diffusion of P along the Σ9 (221)[1-10] symmetric tilt grain boundary of fcc Cu | DFT-PBEsol (remark: the same calculation in r2SCAN missed its lab check) | energy of substitutional P above the most favourable P configuration there 0.00 eV | energy of the P–vacancy complex on Cu sites above the most stable P configuration there 0.42 eV | P interstitial(cy) energy relative to the P ground-state configuration there 0.39 eV